Computed values

We ran HISS on N replacing O near the amorphous SiO₂/amorphous InGaZnO₄ interface (structural model 2) (depth in a-InGaZnO₄ = 1.5 Å, relative to interface 1) (remark: one site in one model; an unsure charge correction; the same calculation in HSE06 missed its lab check) and found that its transition level above valence band of amorphous InGaZnO4 (+3/+1) is 1.54 eV.